Q: What does DFT (r2SCAN) give for TaMoRh8 (space group Cmmm) (+2% biaxial strain in the (001) plane)?
A: The d_max from Rh to its first coordination shell is 2.804 Å and the (001) out-of-plane strain is -2.214 %.

Task: estimate the DFT (PBEsol) result for CdAg4As2 (space group R-3m).
Answer: N(E) within ~0.2 eV of E_F 0.210 states/eV per atom